DFT results

According to r²SCAN, Ti4GaC2 (Cmcm) has an optical absorption per unit volume of a small spherical particle in water between 400 and 700 nm of 13 μm²/μm³ and an optical absorption per unit volume of a small spherical particle in water between 700 and 1350 nm of 5.9 μm²/μm³.
According to r²SCAN+U, EuMn2O5 (Pbam) has an optical absorption per unit volume of a small spherical particle in water between 400 and 700 nm of 6.7 μm²/μm³ and an optical absorption per unit volume of a small spherical particle in water between 700 and 1350 nm of 1.6 μm²/μm³.
According to r²SCAN, La4Zn3Si5 (P-6m2) has an optical absorption per unit volume of a small spherical particle in water between 400 and 700 nm of 16 μm²/μm³ and an optical absorption per unit volume of a small spherical particle in water between 700 and 1350 nm of 5.6 μm²/μm³.
At the r²SCAN level, Co3Pd5 (P4/mmm) shows an optical absorption per unit volume of a small spherical particle in water between 400 and 700 nm of 15 μm²/μm³ and an optical absorption per unit volume of a small spherical particle in water between 700 and 1350 nm of 3.6 μm²/μm³.
At the r²SCAN level, ScNiB3 (Cmcm) shows an optical absorption per unit volume of a small spherical particle in water between 400 and 700 nm of 15 μm²/μm³ and an optical absorption per unit volume of a small spherical particle in water between 700 and 1350 nm of 4.3 μm²/μm³.
According to r²SCAN, BaIrAgGe (P4/nmm) has an optical absorption per unit volume of a small spherical particle in water between 400 and 700 nm of 22 μm²/μm³ and an optical absorption per unit volume of a small spherical particle in water between 700 and 1350 nm of 7.1 μm²/μm³.
According to r²SCAN, MgZn3 (Pmmn) has an optical absorption per unit volume of a small spherical particle in water between 400 and 700 nm of 7.1 μm²/μm³ and an optical absorption per unit volume of a small spherical particle in water between 700 and 1350 nm of 2.7 μm²/μm³.
At the r²SCAN+rVV10 level, La4GeSeS2 (P2/m) shows an optical absorption per unit volume of a small spherical particle in water between 400 and 700 nm of 19 μm²/μm³ and an optical absorption per unit volume of a small spherical particle in water between 700 and 1350 nm of 16 μm²/μm³.
According to r²SCAN+rVV10, Ca2PdGa (R3m) has an optical absorption per unit volume of a small spherical particle in water between 400 and 700 nm of 52 μm²/μm³ and an optical absorption per unit volume of a small spherical particle in water between 700 and 1350 nm of 7.2 μm²/μm³.
According to r²SCAN+rVV10, Mn2AsTe2 (R-3m) has an optical absorption per unit volume of a small spherical particle in water between 400 and 700 nm of 24 μm²/μm³ and an optical absorption per unit volume of a small spherical particle in water between 700 and 1350 nm of 6.6 μm²/μm³.
According to r²SCAN, Sc3GaC (Pm-3m) has an optical absorption per unit volume of a small spherical particle in water between 400 and 700 nm of 9.8 μm²/μm³ and an optical absorption per unit volume of a small spherical particle in water between 700 and 1350 nm of 4.1 μm²/μm³.
According to r²SCAN, Hf6PdSn2 (P-62m) has an optical absorption per unit volume of a small spherical particle in water between 400 and 700 nm of 16 μm²/μm³ and an optical absorption per unit volume of a small spherical particle in water between 700 and 1350 nm of 4.8 μm²/μm³.
According to r²SCAN, ScMg2Ag3 (P4/mmm) has an optical absorption per unit volume of a small spherical particle in water between 400 and 700 nm of 25 μm²/μm³ and an optical absorption per unit volume of a small spherical particle in water between 700 and 1350 nm of 4.3 μm²/μm³.
At the r²SCAN+rVV10 level, Sr2ScAg3Sb4 (P-4m2) shows an optical absorption per unit volume of a small spherical particle in water between 400 and 700 nm of 14 μm²/μm³ and an optical absorption per unit volume of a small spherical particle in water between 700 and 1350 nm of 11 μm²/μm³.
According to r²SCAN, CaYMgAl (F-43m) has an optical absorption per unit volume of a small spherical particle in water between 400 and 700 nm of 17 μm²/μm³ and an optical absorption per unit volume of a small spherical particle in water between 700 and 1350 nm of 6.8 μm²/μm³.
At the r²SCAN level, Ta5W4Mn (P4/mmm) shows an optical absorption per unit volume of a small spherical particle in water between 400 and 700 nm of 13 μm²/μm³ and an optical absorption per unit volume of a small spherical particle in water between 700 and 1350 nm of 4.6 μm²/μm³.
At the r²SCAN level, MgAu14Zn (P4/mmm) shows an optical absorption per unit volume of a small spherical particle in water between 400 and 700 nm of 30 μm²/μm³ and an optical absorption per unit volume of a small spherical particle in water between 700 and 1350 nm of 1.3 μm²/μm³.
According to r²SCAN, Ni3GaGe3 (R-3) has an optical absorption per unit volume of a small spherical particle in water between 400 and 700 nm of 15 μm²/μm³ and an optical absorption per unit volume of a small spherical particle in water between 700 and 1350 nm of 5.2 μm²/μm³.
According to r²SCAN, Sc4Ni3Pt2 (C2/m) has an optical absorption per unit volume of a small spherical particle in water between 400 and 700 nm of 17 μm²/μm³ and an optical absorption per unit volume of a small spherical particle in water between 700 and 1350 nm of 6.9 μm²/μm³.
According to r²SCAN, CaY4Ag5 (P4/mmm) has an optical absorption per unit volume of a small spherical particle in water between 400 and 700 nm of 36 μm²/μm³ and an optical absorption per unit volume of a small spherical particle in water between 700 and 1350 nm of 6.7 μm²/μm³.
At the r²SCAN level, V2ZnGa (P4/mmm) shows an optical absorption per unit volume of a small spherical particle in water between 400 and 700 nm of 9.4 μm²/μm³ and an optical absorption per unit volume of a small spherical particle in water between 700 and 1350 nm of 4.0 μm²/μm³.
According to r²SCAN, VFe4Sn (F-43m) has an optical absorption per unit volume of a small spherical particle in water between 400 and 700 nm of 13 μm²/μm³ and an optical absorption per unit volume of a small spherical particle in water between 700 and 1350 nm of 3.0 μm²/μm³.
According to r²SCAN, Pd3Au2Bi (P-3m1) has an optical absorption per unit volume of a small spherical particle in water between 400 and 700 nm of 17 μm²/μm³ and an optical absorption per unit volume of a small spherical particle in water between 700 and 1350 nm of 6.2 μm²/μm³.
At the r²SCAN level, Sr2TaNb4O9 (P4/mmm) shows an optical absorption per unit volume of a small spherical particle in water between 400 and 700 nm of 20 μm²/μm³ and an optical absorption per unit volume of a small spherical particle in water between 700 and 1350 nm of 8.0 μm²/μm³.